Computed values

petedunnite (CaZnSi₂O₆) (C2/c); r²SCAN; equilibrium crystal shape (ECS) elongation 1.103; flatness of the equilibrium crystal shape 1.2; area fraction of the dominant facet family in the Wulff shape 43 %; weighted surface energy of the Wulff shape 0.99 J m⁻²; ΔEf (5 nm particle) -2.782 eV per atom; ECS sphericity 0.89
Cd2Sn2As3P (C2); HSE06+D3; cell volume per atom 26.4 Å³/atom
CdAl₁₀O₁₆ (R3m); HSE06; calculated band gap 5.63 eV
Mg₂Al₂Se₃S₂ (P-3m1); DD-RSH-CAM with spin-orbit coupling; calculated band gap 2.85 eV
CaMnFeGe₂ (P4/nmm); r²SCAN; surface energy of the most stable facet and termination 0.65 J m⁻²; work function of the most stable termination of the lowest-energy surface 2.24 eV
Sr₂₃Ca₈HoO₃₂ (P4/mmm); r2SCAN0 (remark: 4f moments left out); magnetic moment per atom 0.00 μB per atom
MgHfIn₂ (P4/mmm), (111)-oriented surface; RPBE; ΔE_ads of undissociated H₂O at the RPBE level -0.45 eV
TaRhAl (Pnma); r²SCAN; formation energy -0.53 eV per atom
Co₄Ga₃Sn (R-3m); r²SCAN; D_calc 9.29 g/cm^3; decomposition energy ΔEd (compound minus competing phases) 96 meV atom⁻¹; E_coh 3.88 eV per atom; density of states at the Fermi level 0.28 per eV per atom
O3-NaCrO2 (R-3m); r2SCAN+U; magnetic moment per atom 0.00 μB per atom
Li2Cd3O4 (R-3m); r²SCAN; elastic shear modulus 54 GPa; modulus of elasticity 142 GPa
Ag₂CuAsSe₄ (I-4); r²SCAN; cell volume per atom 24.3 Å³/atom
NaInSn2 (P212121); r²SCAN; D_calc 5.19 g/cm^3; decomposition energy ΔEd (compound minus competing phases) 2 meV atom⁻¹; E_coh 2.71 eV per atom
L12 TiRh₃; r²SCAN; root mean square Fermi velocity 4.92 10⁵ m/s; plasma energy along the a direction 6.09 eV; plasma frequency along the b axis 6.09 eV; intraband plasma frequency for c-axis polarisation 6.09 eV
In₂O₃ (indium oxide) (Pbcn), (100)-oriented surface; band alignment (HSE06, as a correction to r2SCAN+rVV10) (remark: about 1.4 eV less on a face of like energy); HSE06 min(CBO, VBO) vs. CdTe -0.27 eV; electron injection barrier from CdTe at the most stable face (HSE06) -0.27 eV
WRu7 (P-6m2); r²SCAN; cell volume per atom 13.8 Å³/atom
La₉As₅O₅ (P4/n); r2SCAN+rVV10; magnetic moment per atom 0.00 μB per atom
K4P2O7 (P63/mmc); HSE06; magnetic moment per atom 0.00 μB per atom
tetragonal spinel zinc germanate; r²SCAN; D_calc 6.11 g/cm^3; decomposition energy ΔEd (compound minus competing phases) -29 meV atom⁻¹; E_coh 4.35 eV per atom [observed: Zn2GeO4 (R-3): density = 4.823 g/cm³]
CaTi2Ir2 (I4/mmm); r2SCAN+rVV10; formation energy -0.75 eV per atom
K₂Zn₃Se₄ (Ibam); r2SCAN+rVV10; D_calc 4.34 g/cm^3; decomposition energy ΔEd (compound minus competing phases) -5 meV atom⁻¹; E_coh 3.01 eV per atom
AgSbTeO₆ (P-31c); r²SCAN; cell volume per atom 13.8 Å³/atom
Sr₂FeAl₃O₈ (P2₁); r2SCAN+U; elastic shear modulus 43 GPa; modulus of elasticity 108 GPa
Sc₈RuCu₂ (C2/m); r²SCAN; calculated band gap 0.00 eV